Computed values

## ZrHg₃ (space group Pm3̄m), (110) slab, outermost layer 2 Hg, subsurface ZrHg
DFT (r2SCAN) results
work function: 4.13 eV

## RhIn₃ (space group P4₂/mnm), (111) slab, outermost layer 2 In, subsurface Rh
DFT (r2SCAN) results
work function: 4.32 eV

## ScTiRu2 (space group Fm-3m), (111) surface, ending in half a plane of Ru over Ti
DFT (r2SCAN) results
work function: 3.96 eV

## L12-ordered CuAu₃, (110) slab, outermost layer 2 Au, subsurface CuAu
DFT (r2SCAN) results
work function: 5.02 eV

## Cu₃AsSe₃S (space group Cm), (001) slab, outermost layer half a layer of Se, subsurface 2 Cu
DFT (r2SCAN) results
work function: 5.08 eV

## TbFe2Si2 (space group I4/mmm), (101) surface, ending in Tb over Fe
DFT (r2SCAN) results
work function: 2.46 eV

## Heusler Ni2ZrIn (space group Fm-3m), (111) surface, ending in Zr over Ni
DFT (r2SCAN) results
work function: 2.80 eV

## CaAu₂Ge₂ (space group I4/mmm), (101) slab, outermost layer Au, subsurface Ge
DFT (r2SCAN) results
work function: 4.82 eV

## Cu5As2 (space group Ibam), (010) surface, ending in Cu over As
DFT (r2SCAN) results
work function: 4.87 eV

## TiWCu (space group P4/nmm), (001) surface, ending in Ti over W
DFT (r2SCAN) results
work function: 3.44 eV

## antiperovskite Ce₃AlN (space group Pm3̄m), (100) slab, outermost layer CeAl, subsurface Ce₂N
DFT (r2SCAN) results
work function: 2.51 eV

## Ag₃SbF₁₂ (space group P1̄), (001) slab, outermost layer F, subsurface 2 F
DFT (r2SCAN) results
work function: 8.37 eV